First-principles data

According to DFT (PBEsol), w-InN (+2% biaxial strain in the (0001) plane) has a frequency of the lowest Γ-point optical mode (negative values denote imaginary frequencies) of 88.07 cm-1.

At the MACE-MPA-0 (machine-learned potential) level, SnSi3C2Ge2 (P3m1) shows a frequency of the lowest Γ-point optical mode (negative values denote imaginary frequencies) of 20.28 cm-1.

At the PET-MAD-S 1.6+D3(BJ) (machine-learned potential) level, Ga3Al2As2Sb3 (Imm2) shows a frequency of the lowest Γ-point optical mode (negative values denote imaginary frequencies) of 55.84 cm-1.

According to r²SCAN+rVV10, H2NiO2 (P-3m1) (at 2 GPa) has a frequency of the lowest Γ-point optical mode (negative values denote imaginary frequencies) of 343.4 cm-1.

At the PBE+D3(BJ) level, CdHgZnSe3 (P3m1) shows a frequency of the lowest Γ-point optical mode (negative values denote imaginary frequencies) of 20.10 cm-1.

According to MACE-MPA-0 (machine-learned potential), Pb2CGe (P3m1) has a frequency of the lowest Γ-point optical mode (negative values denote imaginary frequencies) of 27.67 cm-1.

According to DFT (r2SCAN), YAlN2 (P4/mmm) (on the lattice of YScN2) has a frequency of the lowest Γ-point optical mode (negative values denote imaginary frequencies) of -342.7 cm-1.

According to PET-OMat-S (machine-learned potential), In2AlAs3 (I-4m2) (-1.2% biaxial strain in the (110) plane) has a frequency of the lowest Γ-point optical mode (negative values denote imaginary frequencies) of 50.05 cm-1.

At the MACE-MPA-0 (machine-learned potential) level, HfNiSi2 (P4/mmm) shows a frequency of the lowest Γ-point optical mode (negative values denote imaginary frequencies) of -28.11 cm-1.

At the SevenNet-0 (machine-learned potential) level, La2MoFePb2 (P-4m2) shows a frequency of the lowest Γ-point optical mode (negative values denote imaginary frequencies) of -64.60 cm-1.

According to PET-MAD-S 1.6 (machine-learned potential), NbRe3S4Te4 (R3m) has a frequency of the lowest Γ-point optical mode (negative values denote imaginary frequencies) of 88.90 cm-1.

At the DFT (PBE) level, HgMg3S3Se (P3m1) shows a frequency of the lowest Γ-point optical mode (negative values denote imaginary frequencies) of 30.53 cm-1.

According to DFT (PBE), SnGeSi6 (P-42m) (+1.5% uniaxial strain along [110]) has a frequency of the lowest Γ-point optical mode (negative values denote imaginary frequencies) of 84.53 cm-1.

At the DFT (PBEsol) level, KBiHfTiO6 (F-43m) shows a frequency of the lowest Γ-point optical mode (negative values denote imaginary frequencies) of -261.6 cm-1.

According to MACE-MPA-0 (machine-learned potential), Sn2BiTaO6 (Fm-3m) has a frequency of the lowest Γ-point optical mode (negative values denote imaginary frequencies) of -221.4 cm-1.

According to PET-OMat-S (machine-learned potential), collapsed tetragonal CaFe2As2 (I4/mmm) (-2.4% biaxial strain in the (110) plane) has a frequency of the lowest Γ-point optical mode (negative values denote imaginary frequencies) of 151.3 cm-1.

According to MACE-MPA-0 (machine-learned potential), LiBiO3 (R3c) (on the lattice of LiNbO3) has a frequency of the lowest Γ-point optical mode (negative values denote imaginary frequencies) of 136.4 cm-1.

At the r²SCAN+D3(BJ) level, AlBNAs (P-6m2) (remark: doubtful) shows a frequency of the lowest Γ-point optical mode (negative values denote imaginary frequencies) of -38.90 cm-1.

According to PET-OMat-S+D3(BJ) (machine-learned potential), Bi6S2Se3Te4 (Cm) has a frequency of the lowest Γ-point optical mode (negative values denote imaginary frequencies) of 34.13 cm-1.

According to MACE-MPA-0+D3(BJ) (machine-learned potential), hexagonal-diamond Ge (P63/mmc) (-0.8% biaxial strain in the (10-10) plane) has a frequency of the lowest Γ-point optical mode (negative values denote imaginary frequencies) of 72.00 cm-1.

At the DFT (PBEsol) level, Mg7La (P4/mmm) (-1% biaxial strain in the (001) plane) shows a frequency of the lowest Γ-point optical mode (negative values denote imaginary frequencies) of 80.46 cm-1.

According to DFT (PBEsol), 6H-Ba4Ta2O9 (P63/m) (-2.4% biaxial strain in the (0001) plane) has a frequency of the lowest Γ-point optical mode (negative values denote imaginary frequencies) of 35.64 cm-1.

According to PET-OMat-S (machine-learned potential), Pt3PdSiGe3 (Pm) has a frequency of the lowest Γ-point optical mode (negative values denote imaginary frequencies) of 31.54 cm-1.

According to PET-OMat-S (machine-learned potential), Co3NiGeSi3 (R3) has a frequency of the lowest Γ-point optical mode (negative values denote imaginary frequencies) of 156.3 cm-1.